Simulation summary

crystal  case  method  remark  transition-state energy (relative to the separated reactants) [eV]  activation barrier (from the adsorbed state) [eV]  shift of the transition-state energy by the inhibitor (inhibited less uninhibited surface, each at its best site) [eV]  reaction energy (from the separated reactants to the adsorbed products) [eV]  reaction energy (from the separated reactants to the separated products) [eV]
amorphous SiO<sub>2</sub> film surface with an areal OH density of 4.1/nm²  reaction O-H* + Hf(MeCp)2Me(OMe) → O-Hf(MeCp)2Me* + MeOH (Hf(MeCp)2Me(OMe) = methoxo(methyl)bis(methylcyclopentadienyl)hafnium) at a full inhibitor layer of bis(dimethylamino)dimethylsilane (bound by SiMe2(NMe2)2 + H* → SiC4H12N* + C2H7N; 2.1 per nm²), 1.45 nm² supercell  ωB97M-V//r2SCAN+rVV10  not checked against measurements; one patch of a glass that a learned potential made; the slab has a lower form  0.13  1.19  1.05  0.08  0.38